Simulation summary

compound	system	theory	remark	migration energy E_m at ΔV/V_0 = -1.5% (hydrostatic) [eV]	migration energy E_m at ΔV/V_0 = +1.5% (hydrostatic) [eV]	diffusion barrier with -2% equibiaxial strain applied in the (001) plane (most favourable orientation) [eV]	diffusion barrier with +2% equibiaxial strain applied in the (001) plane (most favourable orientation) [eV]	diffusion barrier for the most favourable orientation under uniaxial [110] loading, strain -1% [eV]	diffusion barrier for the most favourable orientation under uniaxial [110] loading, strain +1% [eV]
periclase (MgO)	Sn_i diffusion, path: the lowest for long-range travel, charge +2	DFT-r2SCAN	not checked against measurements	1.824	1.669	1.537	1.202	1.755	1.582